Cd₂ZnS₃ [I4̄m2] was studied in WC, where its theoretical smallest direct gap equals 1.128 eV. Within PET-OMAD-S (machine-learned potential), an atomically thin sheet of W₃S₄Se₂ (uniaxially strained by +1.5% along a shortest lattice vector) is found to have an energy relative to the unstrained cell of 2.791 meV/atom and a uniaxial stress, positive in tension of 1.940 N/m. BeCd3Hg3S7 [R3m] was studied in GGA-PBE, where its volume equals 25.1 Å³/atom. Within GGA-PBE, ordered Ge₂.₅Si₀.₅N₄ [F4̄3m] (biaxial ε∥ = -2%, (001) plane) is found to have a density of 6.155 g/cm³, a mean distance to the nearest neighbour of 1.879 Å, a shortest distance from Ge to its first shell of neighbours of 1.879 Å, a longest distance from Ge to its first shell of neighbours of 2.056 Å and a strain normal to the (001) plane of 1.636 %. WMoC [Pnc2] (+1% strain applied along the [100] axis) was studied in r²SCAN, where its density of states within about 0.4 eV of the Fermi level equals 0.501 states/eV per atom, its energy relative to the unstrained cell equals 1.393 meV/atom and its uniaxial stress, positive in tension equals 3.908 GPa. Within r²SCAN, MgSeO₄ (magnesium selenate) [Cmcm] (remark: doubtful: it includes the strain energy of another functional's geometry) is found to have an energy of formation of -1.56 eV/atom. When MgSeO4 (phase not stated) is measured, the formation enthalpy is -968.51 kJ/mol (298 K). Within r²SCAN, ordered Zn₀.₅Cd₀.₅Te [P4̄m2] (P = 1.5 GPa) is found to have a lattice constant a of 4.412 Å, a lattice constant c of 6.328 Å, a density of 5.836 g/cm³, a mean distance to the nearest neighbour of 2.679 Å, a shortest distance from Cd to its first shell of neighbours of 2.793 Å and a longest distance from Cd to its first shell of neighbours of 2.793 Å. Within GGA-PBE, YAlO₃ (yttrium monoaluminate) [Imma] (biaxial ε∥ = +2%, (001) plane) (remark: doubtful) is found to have a hole mass (harmonic mean over directions) of 1.872 m_e.